Calculated properties

cubic PdIn (Pm-3m), (110) facet by DFT-r2SCAN => workfunction 4.5 eV
trigonal Al$_3$B$_{19}$N$_{16}$ (P-3m1), (0001) facet by DFT-r2SCAN => workfunction 4.2 eV
Rh3Sn2Bi (P-62m), (0001) surface by DFT-r2SCAN => workfunction 4.5 eV
hexagonal ZrBeSi (P6$_3$/mmc), (10-11) facet by DFT-r2SCAN => workfunction 3.7 eV